Nb5 S2 in I4/mmm was studied in r²SCAN+D4, where its volume per atom equals 17 Å^3/atom.
Within r²SCAN+D4, Cl1 Sb1 Se1 in P321 is found to have a volume per atom of 31 Å^3/atom.
Al3 C8 Nb12 in P6$_3$/mcm was studied in r²SCAN, where its volume per atom equals 13 Å^3/atom.
Within r²SCAN+rVV10, Ag33 Rb4 in P$\bar{3}$ is found to have a volume per atom of 25 Å^3/atom.
Within HSE, Nd2 O12 Te3 in P$\bar{3}$m1 is found to have a volume per atom of 16 Å^3/atom.
Within r²SCAN, FeNi6Al in Fm-3m is found to have a volume per atom of 11 Å^3/atom.
N1 Nb3 in Pnma was studied in r²SCAN, where its volume per atom equals 15 Å^3/atom.
Mg5 S4 Se1 in R$\bar{3}$m was studied in r²SCAN+rVV10, where its volume per atom equals 18 Å^3/atom.
As26 Ga27 N1 in P1 was studied in r²SCAN, where its volume per atom equals 22 Å^3/atom.
Within HSE, Ga2 S1 Se1 in C2/c is found to have a volume per atom of 26 Å^3/atom.
BeTe in P63mc was studied in r²SCAN+rVV10, where its volume per atom equals 22 Å^3/atom.
Within r²SCAN, Al14 Ca13 in C2/m is found to have a volume per atom of 26 Å^3/atom.